{"formula": "Cs2TlNi2F7", "sg": "I4/mmm, no. 139", "xc": "r2SCAN+U", "electron effective mass mn* (density of states) [m0]": 6.1, "conduction-band effective DOS at 300 K [cm⁻³]": 3.8e+20, "energy separation to the next conduction band of the same spin [eV]": 0.00, "effective mass (holes) [m0]": 2.3, "effective hole mass for density of states calculations [m0]": 5.2, "effective density of states for holes at T = 300 K [cm⁻³]": 3e+20}